DFT results

compound, system, theory, remark, electric quadrupole coupling constant C_Q of the O-17 nucleus [MHz], ηQ
amorphous InGaZnO4 of low density (5.53 g/cm³), "O atom (bonded to 3 In and 1 Zn; 3.69 Å from the defect) at interstitial H (charge -1; as a hydroxyl; nearest metals In at 2.6 Å, In at 2.7 Å, In at 2.9 Å, Ga at 3.1 Å and In at 3.3 Å)", r2SCAN, "such values missed their lab check; a learned potential made the glass; metals trap two of the electrons, and in HSE06 such forms are almost never as stable as charge +1", 2.04, 0.61